First-principles data

With r2SCAN meta-GGA, we obtain for tetragonal Ti5Al11 in I-4m2 a calculated band gap of 0.00 eV.
With DFT (PBEsol), we obtain for the (311) orthorhombic Zr2Ga3 surface in Fdd2 a surface energy of 1.90 J/m2.
With HSE06 hybrid DFT, we obtain for rhombohedral ZnInSbSe in R3m a calculated least direct gap of 0.19 eV and a calculated band gap with spin-orbit coupling of 0.00 eV.
With r2SCAN+rVV10, we obtain for cubic Mn5Co3 in Im-3m a mean surface energy of the equilibrium shape of 2.61 J/m², a share of the equilibrium shape on its main form of face of 39 %, a flatness of the equilibrium shape of 1, an elongation of the equilibrium shape of 1, a sphericity of the equilibrium shape of 0.97 and a formation energy of a 5 nm particle of 0.086 eV per atom.
Calculations on tetragonal Cu2GaAlTe4 in I-4 with HSE06 hybrid DFT yield a formation energy of -0.47 eV/atom.
In the lab, La2Hf2O7 (Fd-3m) shows a highest zone-centre phonon of 755 cm⁻¹ (pyrochlore, powder, highest Raman-active mode, F2g, Raman spectroscopy). Calculations on pyrochlore La2Hf2O7 in Fd-3m with HSE06 hybrid DFT (remark: without LO-TO splitting) yield a highest zone-center phonon of 761 cm-1.
Calculations on a neutral nitrogen monovacancy in cubic Ti3AgN in Pm-3m (N-rich) with r2SCAN meta-GGA yield a formation energy of 5.05 eV.
Calculations on a neutral Se vacancy in Cd3ZnSe4 in P-43m (Se-rich) with r2SCAN meta-GGA yield a formation energy of 2.80 eV.
Calculations on the (110) surface of Al2S3 in Cc with r2SCAN meta-GGA (remark: may be polar) yield a surface energy of 0.55 J/m2.
With r2SCAN0, we obtain for trigonal Ba9Ca17SnO27 in P3m1 a calculated band gap of 3.13 eV.
With r2SCAN meta-GGA, we obtain for tetragonal La3Al2O7 in I4/mmm a bulk modulus of 189 GPa.
With r2SCAN+rVV10, we obtain for the (001) orthorhombic ZrTi2O surface in Cmmm a work function of 3.78 eV.
With HSE06 hybrid DFT, we obtain for Lu12Y11NbO26(O2)11 in P1 a calculated band gap of 4.28 eV.
When Si3N4 (P63/m) is measured, the density is 3200 kg/m³ (β). When Si3N4 (hexagonal) is measured, the cohesive energy is 5.93 eV per atom (atomization energy from thermochemical data at 298 K). Calculations on beta-Si3N4 with r2SCAN meta-GGA yield a density of 3.20 g/cm³, an energy above competing phases of -498 meV/atom and a cohesive energy of 6.01 eV/atom.
Calculations on the (110) chalcopyrite ZnGeP2 surface in I-42d (sites: 1) with the study of adsorption in the RPA (on RPBE's orbitals and r2SCAN+rVV10's structures) yield an adsorption energy of H in the RPA of -0.07 eV.
Calculations on the (110) surface of half-Heusler MnPtSn in F-43m (slab: large) with RPBE yield an adsorption energy of O by RPBE of 0.081 eV.